First-principles data

W3MoS2Se6 (space group No. 6), +1.5% strain applied along the [010] axis by PBE+D3(BJ) → harmonic average of the effective mass of holes over crystal directions 0.791 m_0, strain-induced change in total energy 2.394 meV atom⁻¹, stress along the uniaxial loading direction (positive for tension) 2.789 GPa
Sr3Si2As4 (space group No. 15) by DFT (PBEsol) → harmonic average of the effective mass of holes over crystal directions 0.344 m_0